DFT results

Q: What does hybrid DFT (HSE06) give for the (11-20) surface of Pb4GeTe5 (space group R-3m) (4.5 Å film)?
A: The ionization energy is 4.96 eV.

Task: estimate the DFT (r2SCAN) result for a (100)-oriented tetragonal intermetallic WMo surface (space group P4/nmm) (8.9 Å film).
Answer: work function 4.76 eV

Q: What does vdW-DF-cx give for Zn4HgSeTe4 (space group P1)?
A: The calculated band gap is 0.84 eV.

Task: estimate the hybrid DFT (HSE06) result for a (010)-oriented monoclinic La₆NSe₃S₂ surface (space group C2/m) (6.1 Å film).
Answer: work function 2.66 eV

Task: estimate the hybrid DFT (HSE06) result for a Zn atom occupying an Al lattice site (Zn_Al) in cubic intermetallic HfFePtAl (space group F4̄3m) (1 in 8).
Answer: density of states within about 0.4 eV of the Fermi level 0.258 states/eV per atom, spin polarisation near the Fermi level 50.97 %, net spin moment of the cell 15 μB and largest spin moment on one atom 2.733 μB

Task: estimate the DFT (r2SCAN) result for a (110)-oriented tetragonal intermetallic Sc₄Zr surface (space group I4/m) (15.2 Å film).
Answer: surface energy 1.35 J/m2

Task: estimate the DFT (r2SCAN) result for a thin (100)-oriented layer of intermetallic Pd₇In (about 8 Å thick, with Mg for the outermost In).
Answer: density of states within about 0.2 eV of the Fermi level 1.276 states/eV per atom

Q: What does WC give for a (100)-oriented orthorhombic GaB₄As₅ surface (space group Imm2) (3.5 Å film) (remark: doubtful: it includes the strain energy of another functional's geometry)?
A: The surface energy is 0.94 J/m2.

Task: estimate the DFT (r2SCAN) result for a Pd atom occupying an Al lattice site (Pd_Al) (next to 8 Al and 4 Ti) in HfGa2-type TiAl₂ (6.25% Pd).
Answer: lattice constant a 3.937 Å, lattice constant c 24.21 Å, mean distance from the doped site to its 12 nearest neighbours 2.796 Å and change in volume per atom -0.447 %

Q: What does HSE12s+SOC give for a (112̄0)-oriented rhombohedral osmium thallium oxide OsTlO₃ surface (space group R3̄) (10.7 Å film)?
A: The ionization energy is 4.62 eV.

Task: estimate the DFT (LDA) result for orthorhombic Ca₂Mg₂SiGe (space group Imma) (remark: doubtful: it includes the strain energy of another functional's geometry).
Answer: energy of mixing from CaMgGe and CaMgSi in the P4/nmm structure 0.078 meV/atom

Q: What does HSEsol give for a neutral native Sb interstitial (Sbᵢ) in hexagonal zirconium antimonide Zr₅Sb₃ (space group P6₃/mcm) (48-atom cell)?
A: The density of states within about 0.4 eV of the Fermi level is 0.610 states/eV per atom.